First-principles data

Q: What does ωB97M-V//r2SCAN+rVV10 give for the reaction O-H* + MoCp2H2 → O-MoH(C5H5)2* + H2 (MoCp2H2 = bis(cyclopentadienyl)dihydridomolybdenum) on a-HfO2 slab with 6.7 surface OH per nm² (slab cell with a surface area of 1.19 nm²) (remark: not checked against measurements; one patch of a glass that a learned potential made)?
A: The reaction energy (from the separated reactants to the adsorbed products) is -0.15 eV, the reaction energy (from the separated reactants to the separated products) is -0.09 eV, the reaction energy (from the separated reactants to the separated products, with the surface annealed) is -0.25 eV and the desorption energy of the gaseous product is 0.06 eV.

Task: estimate the transition-state theory on optB88-vdW//r2SCAN+rVV10 result for the reaction MoF5* + H2 → MoHF4* + HF on TiN(111) with a complete layer of O on the next layer's N sites and H on every third O, carrying the product of O-H* + MoF6 → O-MoF5* + HF (lateral cell area 0.93 nm², under 10 Pa of gas) (remark: not checked against measurements).
Answer: log10 of the net rate per site in s⁻¹, ignoring competing reactions (150 °C) -16.0, log10 of the net rate per site in s⁻¹, ignoring competing reactions (250 °C) -12.6, log10 of the net rate per site in s⁻¹, ignoring competing reactions (350 °C) -10.2 and log10 of the net rate per site in s⁻¹, ignoring competing reactions (450 °C) -8.5

Task: estimate the transition-state theory on rev-vdW-DF2//r2SCAN+rVV10 result for the reaction O-H* + Ru(acac)3 → O-Ru(acac)2* + Hacac (Ru(acac)3 = tris(acetylacetonato)ruthenium) at a full inhibitor layer of (dimethylamino)trimethylsilane (bound by SiMe3(NMe2) + H* → SiC3H9* + C2H7N; 2.8 per nm²), less one molecule per cell, on a-SiO2 slab with 4.1 surface OH per nm² (lateral cell area 1.45 nm², under 10 Pa of gas) (remark: not checked against measurements; crowded by its periodic images; from a constrained structure, not a true saddle; one patch of a glass that a learned potential made; the slab has a lower form; the top may be a constrained point on the way into the layer; with estimated vibrations).
Answer: log10 of the net rate per site in s⁻¹, ignoring competing reactions (150 °C) -19.3, log10 of the net rate per site in s⁻¹, ignoring competing reactions (250 °C) -16.5 and log10 of the net rate per site in s⁻¹, ignoring competing reactions (350 °C) -14.5

Q: What does rev-vdW-DF2//r2SCAN+rVV10 give for the reaction Ta(NtBu)(NMe2)3 → C10H26N4Ta* + H* (by C-H scission; Ta(NtBu)(NMe2)3 = (tert-butylimido)tris(dimethylamido)tantalum) at a full inhibitor layer of aniline (bound by aniline → C6H6N* + ½ H2; 2.7 per nm²) on clean tungsten (110) surface (slab cell with a surface area of 1.48 nm²) (remark: not checked against measurements; a product has no bond to the surface, and might desorb; the inhibitors move aside, over an unknown barrier)?
A: The reaction energy (from the separated reactants to the adsorbed products) is -0.08 eV.

Q: What does transition-state theory on rev-vdW-DF2//r2SCAN+rVV10 give for the reaction [C4H9S]* + Ru(acac)2(CO)2 → acac* + [C4H9S]Ru(acac)(CO)2 (Ru(acac)2(CO)2 = bis(acetylacetonato)dicarbonylruthenium) at a full inhibitor layer of butanethiol (bound by BuSH → C4H9S* + ½ H2; 6.1 per nm²), less one molecule per cell, on clean copper (111) surface (lateral cell area 1.48 nm², under 10 Pa of gas) (remark: not checked against measurements; a lower path may exist; a surface atom is drawn up, over an unknown barrier; an inhibitor lifts off the surface, over an unknown barrier; from a constrained structure, not a true saddle; the final products' energy is unknown; with estimated vibrations)?
A: The log10 of the net rate per site in s⁻¹, ignoring competing reactions (150 °C) is -46.9, the log10 of the net rate per site in s⁻¹, ignoring competing reactions (250 °C) is -38.3 and the log10 of the net rate per site in s⁻¹, ignoring competing reactions (350 °C) is -32.5.

Task: estimate the optB88-vdW//r2SCAN+rVV10 result for the reaction Ru(tmm)(CO)3 → C7H5O3Ru* + H* (by C-H scission; Ru(tmm)(CO)3 = tricarbonyl(trimethylenemethane)ruthenium) at a full inhibitor layer of 1-octanethiol (bound by OctSH → C8H17S* + ½ H2; 5.7 per nm²) on clean ruthenium (0001) surface (slab cell with a surface area of 1.57 nm²) (remark: not checked against measurements; from a constrained structure, not a true saddle; the inhibitors move aside, over an unknown barrier).
Answer: transition-state energy (relative to the separated reactants) 5.30 eV, activation barrier (from the adsorbed state) 5.72 eV and shift of the transition-state energy by the inhibitor (inhibited less uninhibited surface, each at its best site) 8.02 eV

Task: estimate the r2SCAN+rVV10 result for the reaction [C6H6N]* + MoF6 → F* + [C6H6N]MoF5* at a full inhibitor layer of aniline (bound by aniline → C6H6N* + ½ H2; 2.6 per nm²) on clean molybdenum (110) surface (slab cell with a surface area of 1.54 nm²).
Answer: Bader charge of the reacting N atom at the transition state -1.24 e and Bader charge of the reacting F atom at the transition state -0.70 e